Simulation summary

| Compound | Symmetry | Method | Calculated E$_{gap}$ [eV] |
|---|---|---|---|
| YAgS2 | P-3m1 | QSGW | 3.01 |